Calculated properties

Within HSE06, F-43m SiGe(110) on I-42d CuInSe2(110) (remark: not checked against measurements) is found to have a valence offset (film less substrate) of 0.46 eV and a conduction offset (film less substrate) of 0.74 eV.

the Ta2O5(100) [C2/c]/MgCN2(01-12) [R-3m] interface was studied in r2SCAN+rVV10 with HSE06 band edges, where its valence offset (film less substrate) equals -2.14 eV and its conduction offset (film less substrate) equals -2.48 eV.